DFT results

When H atom adsorption on the (110) surface of cubic Mo (molybdenum) (Im-3m) (unreconstructed, with the step along [1-11], on the vicinal (5 4 -1) surface with terraces 11.5 Å wide, one H per 8.1 Å of step, with H at the step, bonded to 2 Mo of the terrace and 1 Mo of the step's foot) is calculated with PBEsol, the height h above the ideal (unrelaxed) step edge is -1.16 Å, the signed horizontal distance from the ideal, unrelaxed step edge (downhill positive) is 2.99 Å and the nearest H–Mo separation is 1.93 Å. We ran PBEsol on S atom adsorption on the (111) surface of cubic Ag (silver) (Fm-3m) (unreconstructed, with the A step (close-packed, with a square microfacet), on the vicinal (557) surface with terraces 14.1 Å wide, one S per 8.6 Å of step, with S at the step, bonded to 2 Ag of the step's edge and 2 Ag of the step's foot) and found that its height h above the ideal (unrelaxed) step edge is -0.24 Å, its signed horizontal distance from the ideal, unrelaxed step edge (downhill positive) is 1.91 Å and its nearest S–Ag separation is 2.49 Å. When the solute Ag on the (111) surface of Ni (Fm-3m) (unreconstructed, with the B step (close-packed, with a triangular microfacet), on the vicinal (332) surface with terraces 11.3 Å wide, one Ag per 7.3 Å of step, with Ag in place of a step-edge Ni atom) is calculated with PBEsol, the height h above the ideal (unrelaxed) step edge is 0.24 Å, the signed horizontal distance from the ideal, unrelaxed step edge (downhill positive) is 0.16 Å and the nearest Ag–Ni separation is 2.55 Å. We ran PBEsol on S atom adsorption on the (111) surface of cubic Cu (copper) (Fm-3m) (unreconstructed, with the A step (close-packed, with a square microfacet), on the vicinal (557) surface with terraces 12.4 Å wide, one S per 7.6 Å of step, with S at the step, bonded to 2 Cu of the step's edge, 2 Cu of the step's foot and 1 Cu of the terrace) and found that its height h above the ideal (unrelaxed) step edge is -0.15 Å, its signed horizontal distance from the ideal, unrelaxed step edge (downhill positive) is 1.80 Å and its nearest S–Cu separation is 2.27 Å. We ran PBEsol on a foreign Al atom on the (0001) crystal face of hexagonal Ru (ruthenium) (P63/mmc) (unreconstructed, with the A step (close-packed, with a square microfacet), on the vicinal (01-19) surface with terraces 10.5 Å wide on average, between A and B steps in turn, one Al per 8.1 Å of step, with Al attached to the step as an adatom) and found that its height h above the ideal (unrelaxed) step edge is -0.15 Å, its signed horizontal distance from the ideal, unrelaxed step edge (downhill positive) is 2.17 Å and its nearest Al–Ru separation is 2.52 Å.